Computed values

Q: What does HSE06 (relaxed in HSE06) give for F on O's site in amorphous In-Ga-Zn oxide (In:Ga:Zn = 1:1:2) (at an O site originally bonded to Ga at 1.92 Å, Zn at 1.94 Å, Zn at 2.03 Å, In at 2.20 Å, Fermi level at the conduction band minimum, against ½F2 and ½O2) (remark: a learned potential made the glass; not checked against measurements; one site in one model; the ion has left its site, so it's more like an interstitial near a neutral vacancy; includes a lasting rearrangement of the glass)?
A: The energy required to form the defect in charge state -1 is 0.74 eV.

Q: What does RPBE//r²SCAN+rVV10 give for the reaction O-H* + Zr(NEtMe)4 → O-Zr(NEtMe)3* + HNEtMe (first ligand exchange) on (0001)-oriented α-Al₂O₃ with a hydroxylated surface, 15.3 bridge-bonded OH per nm² (1.37 nm² cell) (remark: not checked against measurements; other bonds change too)?
A: The reaction energy ΔE, separated reactants → separated products is 0.21 eV.

Q: What does scalar-relativistic LDA give for a pair of neutral Ca and Nb atoms in vacuum (lowest electronic state found, relative to the separate atoms) (remark: not checked against measurements)?
A: The pair potential V(r) at r = 2 Å is -0.170 eV, the pair potential V(r) at r = 2.2 Å is -1.149 eV and the pair potential V(r) at r = 2.4 Å is -1.636 eV.

Q: What does PBEsol give for HfO₂ (polar orthorhombic Pca2₁) doped with Sc on 12.5% of the cation sublattice and charge-balanced by vacancies on 3.12% of O sites ((001) film at -2% biaxial strain, one quasi-random Hf28Sc4O62 cell) (remark: not checked against measurements)?
A: The lattice parameter a is 5.098 angstrom, the unit-cell parameter b is 4.927 angstrom and the c-axis length is 5.121 angstrom.